DFT results

Calculations on Zn5S4Te in #160 (under 1.5 GPa pressure) with r2SCAN yield a min. optical phonon freq. at Γ (imag. as negative) of 36.94 1/cm. With HSE06, we obtain for NdSeF in #67 (lattice parameters set to NdTeF values) a calculated electronic band gap of 1.79 eV. Calculations on ZrS2 in P63mc with HSE06+D3 yield a lattice constant a of 3.663 Å, a lattice constant c of 12.09 Å, a density of 3.672 g/cc, a mean distance to the closest neighbouring atom of 2.556 Å, a minimum first-shell coordination distance d_min of Zr of 2.555 Å and a first-shell Zr bond distance (max.) of 2.556 Å. Measurements on ZrS2 (C6 (CdI2 type), P-3m1) find a density of 3.87 g/cm³ (298 K). With r2SCAN, we obtain for TaV2W2Mo in #38 an enthalpy of formation of -0.07 eV/atom.